ordered Sr0.5Ca0.5O (R-3m) | HSE06 | unit cell dimension a 3.525 Å | c 17.31 Å | mass per unit volume 4.271 g/cm^3 | ⟨dNN⟩ 2.472 Å | distance from strontium to the closest atom in its first coordination shell 2.541 Å | largest Sr–ligand distance in the first coordination shell 2.541 Å
SbGaO3 (P4mm) | DD-RSH-CAM | calculated lowest direct bandgap 3.674 eV
Cu6BiSn (P-6m2) | GAM | heat of formation 0.01 eV per atom
AgZn2GaS4 (Ama2) | PBEsol | average electron effective mass 0.13 m0
YSc2SnC (P4/mmm) | PBEsol (remark: without LO-TO splitting) | top zone-centre optical mode 503 cm⁻¹
CsGeSbBr6 (P312) | r2SCAN | second-order elastic constant C33 12.56 GPa | second-order elastic constant C44 5.04 GPa | νH 0.362 | longitudinal sound velocity vl (polycrystalline) 2.187 km/s | isotropic aggregate VS 1.018 km/s | θD^el 98.66 K
Ti2CoAl5 (C2/m) | PBEsol | lowest q = 0 optical phonon frequency ν_opt (minus sign if imaginary) -102.5 cm⁻¹
RuNiCo4 (C2/m) | PBEsol (remark: without LO-TO splitting) | top zone-centre optical mode 451 cm⁻¹